DFT results

r2SCAN+rVV10 gives an N atom (bonded to 2 C) of intact adsorbed 1,2,4-triazole on bare Co(0001) (coverage 1.19 per nm²) a minimum bond distance r_min(N–C) of 1.32 Å, a max. N-C bond distance of 1.35 Å and a height along the surface normal, measured from the adsorbate-free slab's topmost heavy atom of 4.4 Å.
r2SCAN+rVV10 predicts that an N atom (in C4H13HfN2O; bonded to 2 C and Hf; one of 2 alike) of the adsorbed product of the step O-Hf(NMe2)3* + H2O → O-Hf(NMe2)2(OH)* + HNMe2 (earlier: Hf(NMe2)4 binds at O-H and loses NMe2 as HNMe2) on hydroxylated monoclinic ZrO2(001) surface (7.5 bridging OH/nm²) (surface coverage 0.93 nm⁻²) (remark: the product may have lower forms) has a minimum bond distance r_min(N–C) of 1.44 Å, a max. N-C bond distance of 1.45 Å, a nitrogen–hafnium bond length of 2.06 Å and a height along the surface normal, measured from the adsorbate-free slab's topmost heavy atom of 2.6 Å.
r2SCAN+rVV10 gives an N atom (in C6H17HfN2O; bonded to 2 C and Hf, and to Ga of the surface) of the adsorbed product of the step O-Hf(NEtMe)3* + H2O → O-Hf(NEtMe)2(OH)* + HNEtMe (earlier: Hf(NEtMe)4 binds at O-H and loses NEtMe as HNEtMe) on amorphous InGaZnO4 with 6.9 OH per nm² (coverage 0.86 per nm²) (remark: one small patch, and a learned potential made the glass; the surface is metastable, as it has a lower form; the product may have lower forms) a minimum bond distance r_min(N–C) of 1.47 Å, a max. N-C bond distance of 1.49 Å, a nitrogen–hafnium bond length of 2.35 Å, a N–Ga(surf) bond length of 1.95 Å and a height along the surface normal, measured from the adsorbate-free slab's topmost heavy atom of 0.8 Å.